Task: estimate the Boltzmann equation in r²SCAN+U result for distorted trirutile CrTa2O6 (temperature: 300) (remark: without scattering by spins).
Answer: average lattice thermal conductivity at room temperature (r2SCAN+U) 3.96 W m-1 K-1, minimum over directions of the lattice thermal conductivity κ_l at room temperature from Boltzmann transport using r2SCAN with a Hubbard U correction 3.24 W m-1 K-1 and lattice thermal conductivity anisotropy κ_max/κ_min at room temperature (r2SCAN+U, BTE) 1.36

Q: What does Boltzmann equation in r²SCAN+U give for LaMoO3 in Pnma (temperature: 300) (remark: without scattering by spins)?
A: The average lattice thermal conductivity at room temperature (r2SCAN+U) is 5.23 W m-1 K-1, the minimum over directions of the lattice thermal conductivity κ_l at room temperature from Boltzmann transport using r2SCAN with a Hubbard U correction is 5.01 W m-1 K-1 and the lattice thermal conductivity anisotropy κ_max/κ_min at room temperature (r2SCAN+U, BTE) is 1.07.

Task: estimate the Boltzmann equation in r²SCAN+U result for karrooite (MgTi2O5) in Cmcm (temperature: 300).
Answer: average lattice thermal conductivity at room temperature (r2SCAN+U) 10.86 W m-1 K-1, minimum over directions of the lattice thermal conductivity κ_l at room temperature from Boltzmann transport using r2SCAN with a Hubbard U correction 10.20 W m-1 K-1, lattice thermal conductivity anisotropy κ_max/κ_min at room temperature (r2SCAN+U, BTE) 1.14, mean fractional linewidth ⟨Γ/ω⟩ at room temperature from the r2SCAN+U phonon Boltzmann equation 2.59 % and wave-like tunneling fraction of the lattice thermal conductivity at room temperature from the Boltzmann transport equation with r2SCAN+U 6.23 %

Q: What does Boltzmann equation in r²SCAN+U give for NiSO4 in Pnma (temperature: 300) (remark: without scattering by spins)?
A: The average lattice thermal conductivity at room temperature (r2SCAN+U) is 3.71 W m-1 K-1, the minimum over directions of the lattice thermal conductivity κ_l at room temperature from Boltzmann transport using r2SCAN with a Hubbard U correction is 3.27 W m-1 K-1 and the lattice thermal conductivity anisotropy κ_max/κ_min at room temperature (r2SCAN+U, BTE) is 1.34.

Q: What does Boltzmann equation in r²SCAN+U give for MgMo2O4 in Fd-3m (temperature: 300) (remark: without scattering by spins)?
A: The average lattice thermal conductivity at room temperature (r2SCAN+U) is 17.64 W m-1 K-1, the minimum over directions of the lattice thermal conductivity κ_l at room temperature from Boltzmann transport using r2SCAN with a Hubbard U correction is 16.95 W m-1 K-1 and the lattice thermal conductivity anisotropy κ_max/κ_min at room temperature (r2SCAN+U, BTE) is 1.12.

Task: estimate the Boltzmann equation in r²SCAN+U result for Cu2Mg(PO4)2 in P21/c (temperature: 300) (remark: without scattering by spins).
Answer: average lattice thermal conductivity at room temperature (r2SCAN+U) 2.31 W m-1 K-1, minimum over directions of the lattice thermal conductivity κ_l at room temperature from Boltzmann transport using r2SCAN with a Hubbard U correction 1.97 W m-1 K-1 and lattice thermal conductivity anisotropy κ_max/κ_min at room temperature (r2SCAN+U, BTE) 1.36

Task: estimate the Boltzmann equation in r²SCAN+U result for KMn3O6 in Cm (temperature: 300) (remark: without scattering by spins).
Answer: average lattice thermal conductivity at room temperature (r2SCAN+U) 9.61 W m-1 K-1, minimum over directions of the lattice thermal conductivity κ_l at room temperature from Boltzmann transport using r2SCAN with a Hubbard U correction 1.74 W m-1 K-1 and lattice thermal conductivity anisotropy κ_max/κ_min at room temperature (r2SCAN+U, BTE) 8.36

Task: estimate the Boltzmann equation in r²SCAN+U result for ilmenite-type NiMnO3 (temperature: 300) (remark: without scattering by spins).
Answer: average lattice thermal conductivity at room temperature (r2SCAN+U) 25.09 W m-1 K-1, minimum over directions of the lattice thermal conductivity κ_l at room temperature from Boltzmann transport using r2SCAN with a Hubbard U correction 23.18 W m-1 K-1 and lattice thermal conductivity anisotropy κ_max/κ_min at room temperature (r2SCAN+U, BTE) 1.12

Task: estimate the Boltzmann equation in r²SCAN+U result for Ni18MnO20 in I4/mmm (remark: without scattering by spins).
Answer: average lattice thermal conductivity at room temperature (r2SCAN+U) 18.7 W m-1 K-1

Task: estimate the Boltzmann equation in r²SCAN+U result for Cr3Ta8O24 in Pmm2 (remark: without scattering by electrons or spins; metallic, and in good metals electrons carry most of the heat; the lattice part leaves out scattering by electrons, so may be too high).
Answer: average lattice thermal conductivity at room temperature (r2SCAN+U) 5.65 W m-1 K-1

Q: What does Boltzmann equation in r²SCAN+U give for MnVO4 in Cmcm (temperature: 300) (remark: without scattering by spins)?
A: The average lattice thermal conductivity at room temperature (r2SCAN+U) is 6.43 W m-1 K-1, the minimum over directions of the lattice thermal conductivity κ_l at room temperature from Boltzmann transport using r2SCAN with a Hubbard U correction is 5.16 W m-1 K-1 and the lattice thermal conductivity anisotropy κ_max/κ_min at room temperature (r2SCAN+U, BTE) is 1.37.